First-principles data

Q: What does PBEsol give for tetragonal HfSi3N4 (space group No. 123)?
A: The density ρ is 5.528 g/cm³, the mean nearest-neighbour distance is 1.966 angstrom, the unit-cell edge length a is 2.911 angstrom, the cell length c is 11.30 angstrom and the average distance from the Si site to its 6 nearest neighbors is 2.165 angstrom.